Simulation summary

Cu1 Pt1 Sb1 (F-43m) / PET-OMAD-S (machine-learned potential) / bulk modulus B: 124 GPa
L12 AuCu3 (Pm-3m), Ni substituting for Au, 1 in 8 / DFT-r2SCAN / unit cell dimension a: 3.713 angstrom / avg. dopant–NN distance (12 neighbors): 2.554 angstrom / volume change per atom: -1.855 %
A15 V3Ge (Pm-3n), Cd substituting for Ge, 1 in 8 / DFT-PBEsol / DOS within ~0.4 eV of EF: 1.229 states/eV per atom
(11-20)-oriented Ga2 La1 Mg1 Ni2 surface (P-3m1), d_slab = 4.2 Å / vdW-DF-C09 / DOS within ~0.2 eV of EF: 0.698 states/eV per atom
In5NP4 (I-4), neutral In vacancy (next to 1 N), 30-atom cell, from the pure elements / PET-OMat-S (machine-learned potential) / formation enthalpy: 2.54 eV
Ga6 Ru1 Sr2 (P-3), In at the Ga position, site fraction 1/18 / DFT-r2SCAN / DOS within ~0.4 eV of EF: 0.413 states/eV per atom
GaAlSb2 (Pmn21), (100) surface, 4.3 Å film / LAK / electron affinity: 3.68 eV
Hf2PtGa2 (C2/m) / DFT-r2SCAN / unit cell dimension a: 10.04 angstrom / lattice constant b: 4.092 angstrom / c: 9.644 angstrom / theoretical density: 12.86 g cm⁻³ / mean nearest-neighbour distance: 2.622 angstrom / ∠(a, c) of the conventional cell: 115.6 degrees
rhombohedral LaCuO₃, neutral La on the Cu site, 40-atom cell, chemical potentials of the pure elements / vdW-DF / formation enthalpy: -3.98 eV
(110)-oriented Ge1 La1 Rh1 surface (C2/m), d_slab = 8.2 Å / DFT-HSE06 / DOS within ~0.2 eV of EF: 0.511 states/eV per atom
(110)-oriented Cr1 Mo4 surface (I4/m), d_slab = 4.9 Å / DFT-r2SCAN / surface energy σ: 3.34 J/m^2
P1 Se2 Sr4 (Cmcm), S at the P position, site fraction 1/6 / DFT-HSE06 / DOS within ~0.4 eV of EF: 0.362 states/eV per atom
(110)-oriented F6 Fe1 Fr3 surface (Fm-3m), d_slab = 6.8 Å / DFT-PBEsol / largest local spin magnetic moment μ_spin: 3.995 Bohr magnetons
InAl2P2As (P63mc) / PBEsol+D3 / calculated electronic band gap: 0.77 eV
Al1 Pd2 Pt1 (I4/mcm), Mn at the Pt position, site fraction 1/8 / DFT-r2SCAN / DOS within ~0.4 eV of EF: 0.474 states/eV per atom / spin polarization P close to the Fermi level: 0.92 % / total spin moment per cell: 4.85 Bohr magnetons / largest local spin magnetic moment μ_spin: 4.246 Bohr magnetons
MnCo4Ga3 (Pmmm), neutral Ga vacancy (8-fold site), 32-atom cell / DFT-r2SCAN / DOS within ~0.4 eV of EF: 0.612 states/eV per atom / spin polarization P close to the Fermi level: -20.78 % / total spin moment per cell: 30.13 Bohr magnetons / largest local spin magnetic moment μ_spin: 3.408 Bohr magnetons
Ca4Bi2Sb (I-42d), neutral Bi vacancy, 28-atom cell / DFT-r2SCAN / DOS within ~0.4 eV of EF: 0.358 states/eV per atom
Nb8Ir (Fmmm) / PET-OMAD-S (machine-learned potential) / mean atomic volume: 17.1 Å3/atom
In2 Rh1 (Fm-3m) / DFT-PBEsol / mean atomic volume: 20.6 Å3/atom
Li4Ba2AsP3 (Amm2) / DFT-PBEsol / speed of sound (shear waves, polycrystal): 3.233 km/s / Debye temperature from elastic constants: 389.5 K
C7 Hf3 Ta4 (P-1), Sc at the Hf position (site 2 of 2), site fraction 1/6 / DFT-HSE06 / DOS within ~0.4 eV of EF: 0.216 states/eV per atom
Y2PtAg (P4/mmm), (110) surface, 5.0 Å film / SCAN+rVV10 (remark: doubtful) / DOS within ~0.2 eV of EF: 0.859 states/eV per atom
Ag3 Al4 Ga1 Sr2 (P-4m2), neutral interstitial Ga, 30-atom supercell / DFT (LDA) / DOS within ~0.4 eV of EF: 0.412 states/eV per atom
SrCuCrS3 (P21/m), neutral Cu interstitial, 24-atom cell, from the pure elements / PET-OMat-S (machine-learned potential) / formation enthalpy: 1.29 eV
O3 Sr2 Zn1 (Pnma), S at the O position (site 1 of 3), site fraction 1/24 / r²SCAN+D4 / energy of substitution: 1.77 eV
Cd2 Mg1 Te3 (Cc) / DFT-PBEsol / hole eff. mass (directional harmonic avg.): 0.238 m_0
ThSe (Pm-3m), (110) surface, 20.4 Å film / TASK / DOS within ~0.2 eV of EF: 0.569 states/eV per atom
ordered In₀.₇₅Al₀.₂₅N (Pm), Hg at the Al position (site 1 of 2), site fraction 1/4 / DFT-HSE06 (remark: doubtful: the k-mesh, or the interpolation on it, may be too coarse) / calculated largest Eg near the Fermi energy: 0.351 eV / calculated energy gap between occupied and unoccupied states: 0.000 eV
hexagonal LiO (P63/mmc), Be substituting for Li (site 2 of 2), 1 in 16 / DSH / calculated energy gap between occupied and unoccupied states: 5.416 eV / total spin moment per cell: 1 Bohr magnetons / largest local spin magnetic moment μ_spin: 0.471 Bohr magnetons
Ni2 V1 Zn1 (P4/mmm), neutral C interstitial, 32-atom supercell / DFT-PBEsol / DOS within ~0.4 eV of EF: 0.678 states/eV per atom
Bi (P6₃/mmc) / DFT-r2SCAN (remark: doubtful: the k-mesh, or the interpolation on it, may be too coarse) / DOS within ~0.2 eV of EF: 0.423 states/eV per atom / mean carrier speed at the Fermi energy: 2.631 10⁵ m/s
C38-type MnAlGe, Pb at the Ge position, site fraction 1/8 / HISS / DOS within ~0.4 eV of EF: 0.291 states/eV per atom / spin polarization P close to the Fermi level: -13.80 % / total spin moment per cell: 31.48 Bohr magnetons / largest local spin magnetic moment μ_spin: 4.228 Bohr magnetons